BeZn2CdTe4 [Pm] / PBEsol / formation energy per atom: -0.4 eV/atom
NaAlS2 [C2/c] / MACE-MPA-0 (machine-learned potential) / formation energy per atom: -1.2 eV/atom
La2Cu3Ge [Pmm2] / AM05 / formation energy per atom: -0.4 eV/atom
RuCuBi2O6 [R3] / r²SCAN (remark: not the ground state; doubtful: this method may have relaxed the cell to another structure than the given one) / formation energy per atom: -1.1 eV/atom
MgPbF6 [R-3] / SevenNet-0 (machine-learned potential) / formation energy per atom: -2.5 eV/atom
HfNbCSn [P6_3mc] / MS2 (remark: doubtful: it includes the strain energy of another functional's geometry) / formation energy per atom: -0.7 eV/atom
Pb7Sn3 [C2/m] / r²SCAN / formation energy per atom: 0.1 eV/atom
Cd3ZnSe4 [R3m] / r2SCAN+D4 (remark: doubtful: it includes the strain energy of another functional's geometry) / formation energy per atom: -0.7 eV/atom
Mg2Cd2Se3Te [Pm] / PBEsol / formation energy per atom: -0.8 eV/atom
ZrTi3S8 [R-3m] / WC (remark: doubtful: it includes the strain energy of another functional's geometry) / formation energy per atom: -1.5 eV/atom
YCuGa5 [P4/mmm] / r²SCAN / formation energy per atom: -0.3 eV/atom
TiRu3 [Pm-3m] / LDA / formation energy per atom: -0.2 eV/atom
FeCo5Al3Si3 [Imm2] / PBEsol / formation energy per atom: -0.6 eV/atom
AgPtAs [F-43m] / r²SCAN / formation energy per atom: 0.0 eV/atom
Ga3BNAs3 [Amm2] / r²SCAN / formation energy per atom: -0.2 eV/atom
TiCu2 [P6/mmm] / HSE06 (remark: doubtful: it includes the strain energy of another functional's geometry) / formation energy per atom: 0.0 eV/atom